{"compound": "CuBe2Al", "space_group": "Fm-3m", "method": "r2SCAN", "mass density [g/cm^3]": 4.25, "cohesive energy (E_coh) [eV atom⁻¹]": 3.67, "DOS(EF) [per eV per atom]": 0.245}
{"compound": "K2CaMgH6", "space_group": "Fm-3m", "method": "r2SCAN", "mass density [g/cm^3]": 1.65, "formation energy with respect to competing phases [meV per atom]": 32, "cohesive energy (E_coh) [eV atom⁻¹]": 2.37}
{"compound": "ScAu4", "space_group": "C2/c", "method": "r2SCAN", "mass density [g/cm^3]": 15.49, "cohesive energy (E_coh) [eV atom⁻¹]": 4.04, "DOS(EF) [per eV per atom]": 0.374}
{"compound": "Sc3ReC4", "space_group": "Immm", "method": "PBE", "mass density [g/cm^3]": 6.55, "formation energy with respect to competing phases [meV per atom]": 68, "cohesive energy (E_coh) [eV atom⁻¹]": 6.88, "DOS(EF) [per eV per atom]": 0.18}
{"compound": "SrTl4", "space_group": "I4/m", "method": "PBEsol", "mass density [g/cm^3]": 10.28, "DOS(EF) [per eV per atom]": 0.42}
{"compound": "NdRu2BeC", "space_group": "Cmcm", "method": "r2SCAN", "mass density [g/cm^3]": 8.30, "formation energy with respect to competing phases [meV per atom]": 0, "DOS(EF) [per eV per atom]": 0.51}
{"compound": "CaPd2Al3", "space_group": "P6/mmm", "method": "r²SCAN+rVV10", "mass density [g/cm^3]": 5.21, "formation energy with respect to competing phases [meV per atom]": 49, "cohesive energy (E_coh) [eV atom⁻¹]": 4.47, "DOS(EF) [per eV per atom]": 0.51}
{"compound": "Tl6ZnS4", "space_group": "P63mc", "method": "r²SCAN+rVV10", "mass density [g/cm^3]": 7.69, "formation energy with respect to competing phases [meV per atom]": 82, "cohesive energy (E_coh) [eV atom⁻¹]": 2.99}
{"compound": "ScNiGa2", "space_group": "Cmcm", "method": "r2SCAN", "mass density [g/cm^3]": 6.60, "formation energy with respect to competing phases [meV per atom]": -44, "cohesive energy (E_coh) [eV atom⁻¹]": 4.28, "DOS(EF) [per eV per atom]": 0.37}
{"compound": "Li2Pd", "space_group": "P-3m1", "method": "r2SCAN", "mass density [g/cm^3]": 4.79, "cohesive energy (E_coh) [eV atom⁻¹]": 2.77, "DOS(EF) [per eV per atom]": 0.229}
{"compound": "Ti3WRu4", "space_group": "Im-3m", "method": "r2SCAN", "mass density [g/cm^3]": 10.46, "cohesive energy (E_coh) [eV atom⁻¹]": 6.44, "DOS(EF) [per eV per atom]": 0.876}
{"compound": "Li5NiCuSi2", "space_group": "P2_1/m", "method": "r2SCAN", "mass density [g/cm^3]": 3.01, "formation energy with respect to competing phases [meV per atom]": 33, "cohesive energy (E_coh) [eV atom⁻¹]": 3.14, "DOS(EF) [per eV per atom]": 0.38}
{"compound": "LiBeF3", "space_group": "R-3", "method": "r²SCAN+rVV10", "mass density [g/cm^3]": 1.70, "formation energy with respect to competing phases [meV per atom]": 62, "cohesive energy (E_coh) [eV atom⁻¹]": 4.98}
{"compound": "Rb5Na7Lu4F24", "space_group": "P1", "method": "r2SCAN", "mass density [g/cm^3]": 4.55, "formation energy with respect to competing phases [meV per atom]": 33, "cohesive energy (E_coh) [eV atom⁻¹]": 4.78}
{"compound": "Ta2B", "space_group": "I4/m", "method": "r2SCAN", "mass density [g/cm^3]": 15.19, "formation energy with respect to competing phases [meV per atom]": 24, "cohesive energy (E_coh) [eV atom⁻¹]": 7.96, "DOS(EF) [per eV per atom]": 0.45, "observed": "Ta2B (C16, tetragonal, I4/mcm): density = 15.18 g/cm³ (calculated from the unit cell)"}
{"compound": "Zr3Hg", "space_group": "Pm-3m", "method": "r2SCAN", "mass density [g/cm^3]": 9.06, "formation energy with respect to competing phases [meV per atom]": 61, "DOS(EF) [per eV per atom]": 0.81}
{"compound": "MgCd2As2", "space_group": "P-3m1", "method": "r2SCAN", "mass density [g/cm^3]": 5.94, "formation energy with respect to competing phases [meV per atom]": 43, "cohesive energy (E_coh) [eV atom⁻¹]": 2.26}
{"compound": "CdZnSi2As4", "space_group": "I-42m", "method": "r²SCAN+rVV10", "mass density [g/cm^3]": 4.93, "cohesive energy (E_coh) [eV atom⁻¹]": 3.26}
{"compound": "NaZr2Te3", "space_group": "R3m", "method": "PBEsol", "mass density [g/cm^3]": 6.38, "DOS(EF) [per eV per atom]": 0.59}
{"compound": "Bi8GaB23S48", "space_group": "P1", "method": "r2SCAN", "mass density [g/cm^3]": 2.95, "formation energy with respect to competing phases [meV per atom]": 23, "cohesive energy (E_coh) [eV atom⁻¹]": 4.28}
{"compound": "Sc4CI4Cl", "space_group": "C2/m", "method": "r²SCAN+rVV10", "mass density [g/cm^3]": 4.68, "formation energy with respect to competing phases [meV per atom]": 51, "cohesive energy (E_coh) [eV atom⁻¹]": 4.48, "DOS(EF) [per eV per atom]": 0.42}
{"compound": "GeBr2", "space_group": "Pmn21", "method": "optB86b-vdW", "mass density [g/cm^3]": 4.36, "formation energy with respect to competing phases [meV per atom]": 23}
{"compound": "MgIr3", "space_group": "Imm2", "method": "r2SCAN", "mass density [g/cm^3]": 17.34, "formation energy with respect to competing phases [meV per atom]": -42, "cohesive energy (E_coh) [eV atom⁻¹]": 6.05, "DOS(EF) [per eV per atom]": 0.43}
{"compound": "BaSrInNbO6", "space_group": "F-43m", "method": "r2SCAN", "mass density [g/cm^3]": 6.27, "formation energy with respect to competing phases [meV per atom]": 23, "cohesive energy (E_coh) [eV atom⁻¹]": 5.85}